| crystal | case | functional | remark | surface excess energy per unit area relative to the parent crystal and gaseous O2 at 0 K, averaged over both sides [J/m2] | excess energy over the bulk monoclinic (P21/c) polymorph and free O2 molecules at 0 K [meV per cation] | E_rel with respect to the lowest minimum located for this film [meV per cation] |
|---|---|---|---|---|---|---|
| free-standing ZrO2 slab (parent phase: polar orthorhombic Pca21, orientation: (101), cation layers: 8) | 37 Å² surface cell with 1 O chemisorbed on each side in a peroxide configuration, polar along [001] | r²SCAN+rVV10 | not checked against measurements; includes the effect of the field from its faces' net charge; it may have no barrier to the lower form; only metastable | 2.117 | 647.1 | 78 |